First-principles data

With r2SCAN, we obtain for monoclinic C3 Mo2 Ti2 (C2/m, #12) a perceptual lightness L* of 77, a redness (a*) of 0.00, a yellowness (b*) of 4 and a CIELAB chroma C* of 4.
Calculations on rhombohedral Ir2 Pt1 Rh1 (R3m, #160) with r2SCAN yield a perceptual lightness L* of 91, a redness (a*) of -1, a yellowness (b*) of 2 and a CIELAB chroma C* of 2.
With r2SCAN+rVV10, we obtain for orthorhombic Ba2 Pd1 Se1 (Cmcm, #63) a perceptual lightness L* of 61, a redness (a*) of -5, a yellowness (b*) of 4 and a CIELAB chroma C* of 6.
With r2SCAN, we obtain for orthorhombic Ca3 Ge7 Pd2 (Cmmm, #65) a perceptual lightness L* of 81, a redness (a*) of 3, a yellowness (b*) of 6 and a CIELAB chroma C* of 7.
Calculations on hexagonal Ca1 In3 (P6_3/mmc, #194) with r2SCAN yield a perceptual lightness L* of 91, a redness (a*) of 0.00, a yellowness (b*) of 5 and a CIELAB chroma C* of 5.
Calculations on orthorhombic Pt2 Sc1 Zr1 (Amm2, #38) with r2SCAN yield a perceptual lightness L* of 75, a redness (a*) of 0.00, a yellowness (b*) of -3 and a CIELAB chroma C* of 3.
Calculations on orthorhombic Ag1 Al3 (Pmmn, #59) with r2SCAN yield a perceptual lightness L* of 93, a redness (a*) of 0.00, a yellowness (b*) of -1 and a CIELAB chroma C* of 1.
Calculations on rhombohedral Al1 C1 Ti2 (R-3m, #166) with r2SCAN yield a perceptual lightness L* of 77, a redness (a*) of 0.00, a yellowness (b*) of 1 and a CIELAB chroma C* of 1.
Calculations on orthorhombic B6 Ca1 V2 (Immm, #71) with r2SCAN yield a perceptual lightness L* of 75, a redness (a*) of 2, a yellowness (b*) of 3 and a CIELAB chroma C* of 4.
Calculations on cubic Al1 Hf1 Ni1 Ru1 (F-43m, #216) with r2SCAN yield a perceptual lightness L* of 71, a redness (a*) of 2, a yellowness (b*) of -1 and a CIELAB chroma C* of 2.
With r2SCAN, we obtain for tetragonal Cu2 Hf1 Nb1 Sn4 (P4mm, #99) a perceptual lightness L* of 80, a redness (a*) of -1, a yellowness (b*) of 3 and a CIELAB chroma C* of 3.
Calculations on rhombohedral C3 Ga2 Ti5 (R-3m, #166) with r2SCAN yield a perceptual lightness L* of 76, a redness (a*) of 3, a yellowness (b*) of 2 and a CIELAB chroma C* of 3.
Calculations on Ni8GaSi2 (C2/m) with r2SCAN yield a perceptual lightness L* of 80, a redness (a*) of 1, a yellowness (b*) of 9 and a CIELAB chroma C* of 9.
With r2SCAN, we obtain for orthorhombic Ca1 Pd2 Sn4 Sr1 (Amm2, #38) a perceptual lightness L* of 75, a redness (a*) of 0.00, a yellowness (b*) of -2 and a CIELAB chroma C* of 2.
With r2SCAN+rVV10, we obtain for In5Bi2 (C2/m) a perceptual lightness L* of 90, a redness (a*) of -1, a yellowness (b*) of -1 and a CIELAB chroma C* of 1.
With r2SCAN, we obtain for Sc2HfZrN4 (P2/m) a perceptual lightness L* of 84, a redness (a*) of 6, a yellowness (b*) of 88 and a CIELAB chroma C* of 89.
Calculations on Ba2AuGa3Ge4 (P-4m2) with r2SCAN yield a perceptual lightness L* of 80, a redness (a*) of -1, a yellowness (b*) of 1 and a CIELAB chroma C* of 1.
Calculations on monoclinic Ba1 Bi2 (P2_1/m, #11) with r2SCAN+rVV10 yield a perceptual lightness L* of 76, a redness (a*) of 0.00, a yellowness (b*) of -1 and a CIELAB chroma C* of 1.
With r2SCAN, we obtain for cubic Ca6 S8 Sc1 (Fm-3m, #225) a perceptual lightness L* of 41, a redness (a*) of -2, a yellowness (b*) of -6 and a CIELAB chroma C* of 6.
With r2SCAN, we obtain for monoclinic Hf1 La1 N3 Ta1 (P2_1/m, #11) a perceptual lightness L* of 65, a redness (a*) of 1, a yellowness (b*) of 0.00 and a CIELAB chroma C* of 1.
With r2SCAN, we obtain for W5RhIr6 (Immm) a perceptual lightness L* of 83, a redness (a*) of -1, a yellowness (b*) of 2 and a CIELAB chroma C* of 2.
Calculations on trigonal Eu1 Sb2 Zn2 (P-3m1, #164) with r2SCAN+rVV10 yield a perceptual lightness L* of 72, a redness (a*) of 0.00, a yellowness (b*) of -2 and a CIELAB chroma C* of 2.
With r2SCAN, we obtain for orthorhombic Ca1 Sc1 Si2 (Amm2, #38) a perceptual lightness L* of 70, a redness (a*) of -4, a yellowness (b*) of 0.00 and a CIELAB chroma C* of 4.
With r2SCAN, we obtain for cubic Co1 In1 Ru1 Ta1 (F-43m, #216) a perceptual lightness L* of 76, a redness (a*) of -2, a yellowness (b*) of -1 and a CIELAB chroma C* of 2.